Calculated properties

Calculations on AgH$_{3}$NBr (space group P2$_{1}$/m) with PET-MAD-S 1.6 (machine-learned potential) yield a formation energy of -0.4 eV/atom.

Calculations on LaAsO$_{4}$ (space group I4$_{1}$/amd) with MS0 yield a formation energy of -2.6 eV/atom. As measured, LaAsO4 (P21/c) has a formation enthalpy of -1556.9 kJ/mol (298 K).

Calculations on MgHgZn2Te4 (space group P3m1) with DFT-LDA (remark: doubtful: it includes the strain energy of another functional's geometry) yield a formation energy of -0.4 eV/atom.

Calculations on IrAsTe (space group Pca2$_{1}$) with optB88-vdW (remark: doubtful: it includes the strain energy of another functional's geometry) yield a formation energy of -0.3 eV/atom.